Calculated properties

Calculations on PbAl2SrO6 (Imm2) with HSEsol yield a calculated band gap of 1.29 eV. Calculations on Lu4AlNbO10 (Cc) with HSE03 yield a calculated band gap of 4.82 eV. With HSEsol, we obtain for WTiAs2 (Imm2) (ε_biax = -1% in the (010) plane) (remark: doubtful: the step to a band edge, which was taken from another method's bands, may not hold here) a calculated band gap of 0.00 eV. With HSE06, we obtain for InGaPAs (P3m1) a calculated band gap of 0.31 eV. With GW (G₀W₀@LDA), we obtain for SnGeTe2 (Cm) (remark: doubtful: the step to a band edge, which was taken from another method's bands, may not hold here) a calculated band gap of 0.33 eV. With HSE06@PBE, we obtain for In2SeS (R3m) a calculated band gap of 1.01 eV. Calculations on Al2FeLa3O9 (P4/mmm) (+2% strain applied along the [001] axis) with PBEsol yield a calculated band gap of 0.00 eV. With RPBE, we obtain for cubic perovskite CdCsF3 (Pm-3m) (+2% strain along [110], no Poisson relaxation) a calculated band gap of 3.53 eV. With HSE06, we obtain for TiZrSrBaO6 (Pmm2) (+0.75% strain applied along the [001] axis) a calculated band gap of 3.96 eV. With HSE03, we obtain for BaSrTi2O6 (Fm-3m) (+2.25% shear strain between [001] and [110]) a calculated band gap of 2.84 eV. In experiments on Ba0.5Sr0.5TiO3 (alloy, Pm-3m), the optical gap is 3.05 eV (film, spin-coated at 5500 rpm on Si, annealed at 850 C, Tauc plot from reflectance). With r2SCAN, we obtain for TiSiC2 (P3m1) a calculated band gap of 1.26 eV. With AM05, we obtain for CrCoAs (P-62m) (remark: not the ground state) a calculated band gap of 0.00 eV. Calculations on GeSnO2 (P4mm) with PBE0@PBE yield a calculated band gap of 1.96 eV. With LDA, we obtain for Ga3AlN4 (Cm) (+3% biaxial strain in the (100) plane, other dimensions held) a calculated band gap of 2.06 eV. Experimentally, Al0.25Ga0.75N (alloy) has an optical gap of 4.2 eV (film, nanostructure, 10 K, approximate absorption edge, waveguide layer in GaN quantum dot heterostructure, photoluminescence excitation). With WC, we obtain for NiPdPt2Ge4 (Pm) (under 3 GPa) a calculated band gap of 0.00 eV. Calculations on ZrHfO4 (P-4m2) (+1% strain applied along the [001] axis) with HSE06@PBE yield a calculated band gap of 6.30 eV.